Computed values

* NO3I in P-1: r²SCAN+D4 net moment 0.00 μB/atom
* BeP₂O₅F₂ in Pbcm, orthorhombic: HSE06 hybrid DFT calculated least direct gap 7.74 eV
* KC2N3 in Imm2: r2SCAN meta-GGA net moment 0.00 μB/atom
* CuPS₄ in C2/c, monoclinic: r²SCAN+rVV10 energy of formation -0.20 eV/atom